DFT results

Crystal, Space group, Case, Theory, Remark, Binding energy (positive for attraction) [eV]
Ru, P63/mmc, "Al-B pair (Al on Ru's site and interstitial B), 96-site supercell, 4.51 Å apart, sharing 1 host neighbour, B beside 6 Ru", r2SCAN, "not checked against measurements; the interaction reaches far, so further shells and periodic images may matter", 0.093